Calculated properties

1. GaScAl2O6 (gallium scandium aluminum oxide) (#146), +0.8% equibiaxial strain in (11-20): DFT (PBE) (remark: doubtful) hole mass (harmonic mean over directions) 1.691 m_e
2. AlCl3 (aluminum chloride), ultrathin sheet: DFT (r2SCAN) (remark: doubtful) hole mass (harmonic mean over directions) 1.924 m_e
3. In2GaAlN4 (Pm): TPSS hole mass (harmonic mean over directions) 0.232 m_e
4. Tl2TeCl6 (#225), +2% strain applied along the [001] axis: DFT (PBE) hole mass (harmonic mean over directions) 3.788 m_e
5. NaMnAs (P4/nmm), +2.4% biaxial strain in the (110) plane: DFT (PBEsol) (remark: doubtful: the gap is so narrow that the bands may be inverted) hole mass (harmonic mean over directions) 0.353 m_e
6. hexagonal CsMgCl3, ε = +1.5% along [0001], all other strain components zero: r²SCAN+rVV10 hole mass (harmonic mean over directions) 1.890 m_e, energy relative to the unstrained cell 0.936 meV/atom, uniaxial stress, positive in tension 0.931 GPa
7. cubic GaN, +3% equibiaxial strain in (110): DFT (PBE) hole mass (harmonic mean over directions) 0.321 m_e [experiment: unstrained GaN (zincblende, wurtzite): hole mass 0.6 m_e (300 K)]
8. SnSi2O6 (C2), +1.6% biaxial strain in the (001) plane: GLLB-SC (remark: doubtful) hole mass (harmonic mean over directions) 3.798 m_e
9. W2MoSe6 (tungsten molybdenum selenide), ultrathin sheet: GLLB-SC hole mass (harmonic mean over directions) 0.492 m_e
10. HfPtS4 (P2/m), -4.5% uniaxial strain along [001], other dimensions held: revTPSS hole mass (harmonic mean over directions) 0.475 m_e
11. PbZrO3 (lead zirconium oxide) (#99), +2% equibiaxial strain in (001): r²SCAN+rVV10 hole mass (harmonic mean over directions) 0.631 m_e
12. MgCd2SnO4 (magnesium cadmium tin oxide) (#38), +2% strain applied along the [010] axis: r²SCAN+D3(BJ) hole mass (harmonic mean over directions) 0.749 m_e, energy relative to the unstrained cell 1.057 meV/atom, uniaxial stress, positive in tension 1.238 GPa
13. LuScAl2O6 (Fm-3m): DFT (PBEsol) hole mass (harmonic mean over directions) 0.664 m_e, shear modulus (Hill average) 144.7 GPa, Young's modulus (Hill average) 356.1 GPa, elastic constant C11 424.5 GPa, elastic constant C12 118.4 GPa
14. Sc2Ti2O7 (C2/m), -0.75% biaxial strain in the (010) plane: DFT (r2SCAN) (remark: doubtful) hole mass (harmonic mean over directions) 1.345 m_e
15. CsO (cesium oxide) (#71), +1% strain applied along the [001] axis: GLLB-SC hole mass (harmonic mean over directions) 1.874 m_e
16. KLaTi2O6 (potassium lanthanum titanium oxide) (#25): DFT (r2SCAN) hole mass (harmonic mean over directions) 1.393 m_e
17. AgNO3 (#160): DFT (PBE) (remark: doubtful) hole mass (harmonic mean over directions) 2.391 m_e
18. Sr2ZrHfO6 (strontium zirconium hafnium oxide) (#123), at 16 gigapascals: DFT (PBEsol) (remark: doubtful) hole mass (harmonic mean over directions) 1.151 m_e
19. orthorhombic tridymite (SiO2) (#20), +3% strain applied along the [010] axis: PBE+D4 (remark: doubtful) hole mass (harmonic mean over directions) 2.993 m_e
20. Pb2HfTiO6 (lead hafnium titanium oxide) (#160): MS2 hole mass (harmonic mean over directions) 0.590 m_e
21. LiBi2NbO6 (lithium bismuth niobium oxide) (#6), +3% equibiaxial strain in (010): DFT (PBEsol) hole mass (harmonic mean over directions) 2.770 m_e, energy relative to the unstrained cell 3.483 meV/atom, mean in-plane stress, positive in tension 1.536 GPa
22. BaCaF4 (barium calcium fluoride) (#166), -0.75% equibiaxial strain in (11-20): PBE+D3 (remark: doubtful) hole mass (harmonic mean over directions) 3.506 m_e
23. InGaAlP3 (indium gallium aluminum phosphide) (#8): DFT (r2SCAN) hole mass (harmonic mean over directions) 0.290 m_e
24. GeC3O8 (C2), +3% biaxial strain in the (001) plane: GLLB-SC hole mass (harmonic mean over directions) 2.342 m_e